DFT results

BEEF-vdW run on CuPd₄Ca₂As₃ in P4̄m2, neutral palladium vacancy (V_Pd) (site 1 of 3), calculated in a cell of 30 atoms finished: electronic density of states near the Fermi level (within about 0.4 eV) = 0.502 states/eV per atom
HSEsol run on Pt2Ag in P3, Au substituting for Pt (site 1 of 4), 1 in 24 finished: electronic density of states near the Fermi level (within about 0.4 eV) = 0.545 states/eV per atom
DFT (r2SCAN) run on elemental chromium in Pm3̄n finished: electronic density of states near the Fermi level (within about 0.4 eV) = 0.693 states/eV per atom
DFT (r2SCAN) run on TiNb₂SiC₄ in P3m1, substitutional bismuth impurity at the niobium site (Bi_Nb) (site 2 of 2), 1-in-8 replacement finished: electronic density of states near the Fermi level (within about 0.4 eV) = 0.397 states/eV per atom
hybrid DFT (HSE06) run on RhMoZr₂ in P4/mmm finished: electronic density of states near the Fermi level (within about 0.4 eV) = 0.640 states/eV per atom
r2SCAN+SOC run on D022 niobium trialuminide in I4/mmm finished: electronic density of states near the Fermi level (within about 0.4 eV) = 0.153 states/eV per atom
hybrid DFT (HSE06) run on VTi₂HfN₄ in P4mm, substitutional zirconium impurity at the titanium site (Zr_Ti) (site 1 of 2), 1-in-8 replacement finished: electronic density of states near the Fermi level (within about 0.4 eV) = 0.407 states/eV per atom
DFT (r2SCAN) run on VTi₂ZrN₄ in F222, neutral titanium vacancy (Vac_Ti) (site 1 of 2), calculated in a cell of 32 atoms finished: electronic density of states near the Fermi level (within about 0.4 eV) = 0.328 states/eV per atom, total spin magnetic moment of the cell = 0.000 μ_B, maximum atom-resolved spin moment = 1.712 μ_B
hybrid DFT (HSE06) run on W₂V₂CN₃ in Fmm2, substitutional phosphorus impurity at the nitrogen site (P_N) (next to 4 V and 2 W), 1-in-9 replacement finished: electronic density of states near the Fermi level (within about 0.4 eV) = 0.166 states/eV per atom
BEEF-vdW run on hexagonal zirconium(II) oxide finished: electronic density of states near the Fermi level (within about 0.4 eV) = 0.084 states/eV per atom
WC run on Ga₄Cd₃PtSr₂ in P4̄m2 finished: electronic density of states near the Fermi level (within about 0.4 eV) = 0.436 states/eV per atom
r2SCAN+SOC run on ordered Sc₃In₀.₅Ga₀.₅ in P4/mmm (remark: doubtful: the average over energy may be far from the value at the Fermi level itself, and can even change the other way) finished: electronic density of states near the Fermi level (within about 0.4 eV) = 1.361 states/eV per atom
DFT (LDA) run on ZnRh₂Ba in R3̄m finished: electronic density of states near the Fermi level (within about 0.4 eV) = 0.779 states/eV per atom
AM05 run on Cu₃Co₂Hf₃ in P31m finished: electronic density of states near the Fermi level (within about 0.4 eV) = 0.755 states/eV per atom
DFT (r2SCAN) run on Cu₃Rh₃S₈ in R3̄m finished: electronic density of states near the Fermi level (within about 0.4 eV) = 0.627 states/eV per atom
mBEEF run on HgMnSe₂ in P6₃/mmc, neutral mercury vacancy (V_Hg), calculated in a cell of 32 atoms finished: electronic density of states near the Fermi level (within about 0.4 eV) = 0.199 states/eV per atom, degree of spin polarisation around E_F = 68.33 %, total spin magnetic moment of the cell = 24 μ_B, maximum atom-resolved spin moment = 3.412 μ_B